When the bcc Mo Σ19 (116)[1-10] symmetric tilt grain boundary containing Sn (Mo-site substitution at the loosest site, GB area per solute 0.61 nm²) is calculated with DFT (r2SCAN) (remark: this method missed its lab check), the segregation energy from substitutional solution in bulk molybdenum (negative when the solute is bound) is -1.16 eV.
When Ru at the coincidence interface of Mo(110) with TiN(001) (substituting for Mo 3.2 Å from the interface plane, one solute atom per 0.84 nm², matched at 12:10 surface cells, rotated by 26.2°, TiN strained by -1.9% and -4.1%) is calculated with DFT (r2SCAN) (remark: not checked against measurements; an idealized interface, with no sites tried inside the TiN), the segregation energy from substitutional solution in bulk molybdenum (negative when the solute is bound) is -0.61 eV.
When Al at the Mo(110)/TaN(0001) coincidence interface with Ta-terminated WC-type TaN (substitutional at the Mo site under greatest compression, 1.05 nm² per solute, 15:14 supercell matching, rotation 0.4°, in-plane strain in TaN of 1.4% and -0.7%) is calculated with DFT (r2SCAN) (remark: not checked against measurements; an idealized interface, with no sites tried inside the TaN), the segregation energy from substitutional solution in bulk molybdenum (negative when the solute is bound) is 0.18 eV.